{"compound": "HfSiO4", "space_group": "I41/amd", "system": "Y on Hf's site next to interstitial H, charge 0, C1 symmetry, local vibrational mode: the 2nd highest of 4, a bend or wag of H across its bond to O", "method": "PBEsol at r2SCAN's lattice", "vibrational frequency in the harmonic approximation [1/cm]": 1157}
{"compound": "Ti(cyclo[CCHCHCHCHCH]) adsorbed on Si/Ti-terminated Ti5Si3(0001)", "method": "RPBE//rev-vdW-DF2", "remark": "the same calculation in rev-vdW-DF2 missed its lab check; its magnetic state may differ from rev-vdW-DF2's; the program warned about an electronic state", "formation energy E_f with respect to solid titanium and gaseous CH4 and H2 [eV]": 6.92}